GGA-PBE predicts that BiInS$_2$Te (Imm2) (at 4 GPa) has an effective mass of electrons of 0.33 m_0.